Task: estimate the r2SCAN ΔSCF result for an O atom (neighbours Ga at 1.87 Å (which has 5 O), Zn at 1.95 Å (4 O), In at 2.03 Å (5 O); 2.87 Å from the defect) at interstitial H (charge -1; as H on metal; nearest metals Zn at 1.5 Å, Zn at 1.8 Å, Zn at 1.9 Å, Zn at 2.9 Å and Zn at 3.4 Å) in In-Ga-Zn oxide (amorphous, 2:1:3 metal atomic ratio) (remark: not checked against measurements; a learned potential made the glass; usually not the lowest form at this charge; includes a lasting rearrangement of the glass; without the cell's charged background, about 0.2 eV higher per unit of positive charge).
Answer: O 1s core-level binding energy shift relative to the O average in the defect-free film -0.45 eV

Task: estimate the r2SCAN on HSE06 geometries result for the point defect Pt_Ga in zinc-blende GaP (q = -2, S = 1/2, approximate Cs symmetry).
Answer: combined contribution of all gallium atoms to the net spin magnetisation 0.14 electrons, combined contribution of all phosphorus atoms to the net spin magnetisation 0.48 electrons and combined contribution of all platinum atoms to the net spin magnetisation 0.38 electrons

Task: estimate the r2SCAN ΔSCF on r2SCAN+rVV10 geometries result for a C atom (bonded to H, 2 C and Hf; one of 5 alike) of intact adsorbed HfCp(NMe2)3 on surface-fluorinated monoclinic HfO₂(001) bearing 7.6 bridging fluorine atoms per square nanometer (areal coverage of 0.95 per square nanometer) (remark: its lab check passed, but had no case like this; one of several forms of this termination; the surface is metastable, as it has a lower form).
Answer: binding energy E_b of the carbon 1s level with respect to the vacuum level of the surface without adsorbates (calibrated to one measured line) 290.07 eV

Q: What does r2SCAN+rVV10 give for the band of the C-H stretch of CH3 bonded to N (the 3rd highest in wavenumber of 3 such; one mode per cell) at the reacting site after the step O-H* + Hf(NMe2)4 → O-Hf(NMe2)3* + HNMe2 on AlN(10-10), with one OH on each top Al and one H on each top N (0.9 nm² cell) (remark: noisy force constants; the product may have lower forms)?
A: The harmonic wavenumber is 2896 cm^-1, the anharmonic frequency (Morse estimate) is 2766 cm^-1 and the harmonic freq. (deuterated, H → D) is 2086 cm^-1.